optPBE-vdW predicts that B3 BeS (-1.5% biaxial strain parallel to (111)) has an E(ε) − E(0) of 4.889 meV per atom and a half-trace of the in-plane stress tensor (compression negative) of -3.587 GPa.
DFT (PBEsol) gives CsRhS2 (Immm) a max. Γ phonon freq. (computed cell) of 409.9 cm⁻¹.
PBE0 gives orthorhombic AcBr2I (Cmcm) (uniaxial strain ε = +2% along [010]) a calculated bandgap of 4.48 eV.
r2SCAN meta-GGA gives Ca4AsP11 (P1) (-2% biaxial strain in the (100) plane) a maximum distance from Ca to its first-shell neighbors of 3.800 Å and a strain along the (100) plane normal of 1.190 %.
HSE06 hybrid DFT predicts that rhombohedral In4AuSb5 (R3m) has a calculated bandgap of 0.00 eV.
DFT (PBEsol) gives hexagonal Zr3IrNi2Zn3 (P-62m) a formation energy of -0.48 eV per atom.
r2SCAN meta-GGA gives CdZn4S2Se3 (R3m) a volume per atom of 22.6 Å³/atom.
rSCAN gives orthorhombic ScAlN2 (Pmmn) (ε = +3% along [100], all other strain components zero) an E(ε) − E(0) of 13.81 meV per atom and a σ (uniaxial, tension positive) of 14.65 GPa.